Computed values

Cl on O's site in amorphous In-Zn oxide (In:Zn = 1:1), at an O site originally bonded to Zn at 1.93 Å, In at 2.11 Å, In at 2.13 Å, In at 2.62 Å, Fermi level at the conduction band minimum, against ½Cl2 and ½O2 by HSE06 (remark: a learned potential made the glass; not checked against measurements; one site in one model; in a larger cell the conduction band may take its electrons; includes a lasting rearrangement of the glass) => formation energy in charge state -1 2.95 eV
a-AlF$_3$, reaction Al* + 3 F* + 3 SiH4(g) → Al vacancy + AlH3(g) + 3 SiH3F(g) at a top Al atom (originally bonded to 5 F), 1.39 nm² supercell by ωB97M-V//r2SCAN+rVV10 (remark: r2SCAN+rVV10 missed its lab check on which materials etch; one site of one small amorphous model) => ΔE$_{rxn}$ per atom removed (overall reaction) 5.94 eV
a-InGaZnO$_4$ at a low density of 5.24 g/cm³, O atom (bonded to 1 In, 1 Ga and 1 Zn; 2.52 Å from the defect) at interstitial H (charge -1; as H on metal; nearest metals Ga at 1.6 Å, Ga at 1.8 Å, Ga at 2.6 Å, Zn at 2.7 Å and Zn at 3.4 Å) by r2SCAN (remark: such values missed their lab check; a learned potential made the glass; usually not the lowest form at this charge) => ¹⁷O NMR quadrupolar coupling parameter C_Q 4.49 MHz, asymmetry parameter η of the electric field gradient tensor 0.20
bare Cu(111) slab, reaction Hf(MeCp)2Me(OMe) → Hf(MeCp)2(OMe)* + Me* (Hf(MeCp)2Me(OMe) = methoxo(methyl)bis(methylcyclopentadienyl)hafnium) at a full inhibitor layer of ethanol (bound by EtOH → C2H5O* + ½ H2; 4.7 per nm²), in-plane cell area 1.48 nm², pressure of the gas 10 Pa by transition-state theory on rev-vdW-DF2//r2SCAN+rVV10 (remark: not checked against measurements; a product has no bond to the surface, and might desorb; no saddle was found; the inhibitors move aside, over an unknown barrier; the product can fall back, so it assumes a further step that takes 1 s; the products lie above the transition state; with estimated vibrations) => log10 of net reaction events per site per second at 150 °C, disregarding competing reactions -26.9, log10 of net reaction events per site per second at 250 °C, disregarding competing reactions -24.7, log10 of net reaction events per site per second at 350 °C, disregarding competing reactions -23.1
O-covered Ir(111) (0.25 ML, fcc sites, 2×2), Cl atom (bonded to Al, and to Ir of the surface) of intact adsorbed AlMe2Cl, θ = 0.98 nm⁻² by r2SCAN ΔSCF on r2SCAN+rVV10 geometries (remark: its lab check passed, but had no case like this; at best metastable, as a reacted form is lower) => chlorine 2p3/2 electron binding energy below the Fermi level after calibration against a single experimental peak 198.17 eV
free-standing Hf$_{0.5}$Zr$_{0.5}$O$_2$ slab (parent phase: antipolar orthorhombic Pbca, orientation: (210), cation layers: 3), indices based on a 10.0 × 5.2 × 5.1 Å unit cell, layered Hf/Zr ordering, bare surfaces by HSE06 on r2SCAN+rVV10 geometries (remark: not checked against measurements) => ΔE$_{bulk}$ of the parent phase relative to the m-phase (P21/c) 55.9 meV per cation
reaction Rh(acac)(cod)* → Rh(acac)* + cod* on Rh(111), acac: acetylacetonate, cod: 1,5-cyclooctadiene by harmonic transition-state theory on rev-vdW-DF2 (remark: this method missed its lab check on barriers; the path may rise further; only an estimate, as no saddle converged) => log10 of the rate constant of the forward reaction in s⁻¹ at 200 °C -2.1, log10 of the rate constant of the forward reaction in s⁻¹ at 300 °C 0.7, log10 of the rate constant of the forward reaction in s⁻¹ at 400 °C 2.7, lg(k$_{rev}$/s⁻¹) at 300 °C, site-normalised, unit coverages 5.4, log10 of the reactive uptake coefficient per gas-surface collision at T = 300 °C 0.0
rhombohedral Sb$_2$Te$_3$ [#166], P interstitial (P$_\text{i}$) by DD-RSH-CAM (remark: a lower state may be missing; this method missed its lab check) => highest stable charge state 0.00 e, lowest stable net charge -1 e
gas-phase reaction BH2(NEtMe) → BH2(NHMe) + C2H4 by r2SCAN-D4//PBE0-D3(BJ) (remark: not checked against measurements) => ΔH‡_298K for a single step 340.3 kJ mol⁻¹
elementary step Mo(PF$_3$)* + * → Mo* + PF$_3$* on Mo(110) by rev-vdW-DF2 (remark: this method missed its lab check; no saddle, as the path falls straight to the products; the top lies below the separated reactants or products) => proposed-path barrier height above the adsorbed initial state 0.24 eV
TiSi2 deposition by thermal ALD on (111)-oriented, silicon-terminated C54 TiSi2 exposed to TiI4 and then SiH2Cl2 in each cycle, doses: 10 Pa for 2 s then 100 Pa for 10 s, with 5 s purges by a mean-field microkinetic model on optB88-vdW//rev-vdW-DF2 (worse than guessing on published processes) (remark: this model missed its lab check; some by-products' volatility is assumed; saturation is unsure, as dense layers rebuild the surface; no growth of TiSi2; that may be false, as this functional puts deposition too far uphill; not yet steady) => net Si loading per cycle at T = 100 °C 0.00 atoms/nm², net Ti loading per cycle at T = 100 °C 0.00 atoms/nm²
neutral F atom interacting with a neutral As atom in vacuum, most stable electronic state found by scalar-relativistic r2SCAN => E(HOMO) at a distance of 0.45 Å -4.30 eV, E(HOMO) at a distance of 0.5 Å -4.20 eV, E(HOMO) at a distance of 0.6 Å -4.08 eV, E(HOMO) at a distance of 0.7 Å -3.85 eV, E(HOMO) at a distance of 0.8 Å -4.28 eV, E(HOMO) at a distance of 0.9 Å -4.09 eV
tetragonal Pd$_2$Zr [#139], r2SCAN lattice parameters and atomic positions by LAK + Boltzmann transport with a constant mean free path (remark: not checked against measurements; the lattice has imaginary phonons at 295 K in one or more functionals) => three-axis-averaged transverse orbital Δρ/ρ(0) at Bℓ = 100 T nm (ℓ the mean free path) 1.1 %, three-axis-averaged transverse orbital Δρ/ρ(0) at Bℓ = 1000 T nm (ℓ the mean free path) 37 %, longitudinal orbital MR (three-axis average, field × mean free path = 100 T nm) 0.44 %, longitudinal orbital MR (three-axis average, field × mean free path = 1000 T nm) 18 %
amorphous indium gallium zinc oxide with an atomic ratio of In:Ga:Zn = 3:1:1, O atom (neighbours Ga at 1.84 Å (which has 4 O), Zn at 2.04 Å (4 O), Zn at 2.07 Å (5 O), In at 2.15 Å (6 O)), melt-quench model no. 2, without defects, 1 eV smearing, energy calibration from the experimental ZnO peak position by r2SCAN with a full core hole (remark: such values missed their lab check; a learned potential made the glass) => O K-edge absorption threshold (taken at a cross-section of 0.25 Mb) 532.76 eV, centroid energy of the O K-edge absorption spectrum between 528 and 548 eV 538.61 eV, O K-edge XAS peak position (1st of 2 peaks) 535.1 eV, O K-edge absorption peak energy (2nd of 2 peaks) 537.9 eV
anatase TiO$_2$:Gd,Ta (1 Gd and 1 Ta at Ti sites, 8-formula-unit cell), most stable ordering identified (P1), optimized at zero stress, undistorted anatase axes labeled so that a ≤ b, single-domain state at 0 K and fixed strain by LDA (remark: the same calculation in r2SCAN+rVV10 missed its lab check; the cell is polar, so this may be a frozen ferroelectric's response) => relative permittivity ε$_r$ in the b direction from the D–E chord between ±1 MV/cm 69.1, b-axis induced polarization at E = 1 MV/cm (stiffer bias polarity) 5.94 μC/cm2, ESD at 1 MV/cm along b (stiffer bias polarity) 2.65 J/cm³, b-axis polarisation at 1 MV/cm relative to zero field (softer sense) 6.12 μC/cm2, energy-storage density W at E = 1 MV/cm (E ∥ b, softer polarity) 2.76 J/cm³
aqueous H3NSO3, singlet, protonated at amide N; ligand, in any protonation state: sulfamate by ωB97M-V/SMD//B3LYP-D4 with no outer waters => E$_{HOMO}$ -10.904 eV, orbital energy of the possibly diffuse LUMO 0.795 eV, implicit-solvent free energy of solvation -122.6 kJ mol⁻¹, electric dipole moment (μ) 10.06 D